Computed values

Mg₅Tl in Cm, no. 8, non-spin-polarized | DFT-r2SCAN | enthalpy of formation: 0.0 eV/atom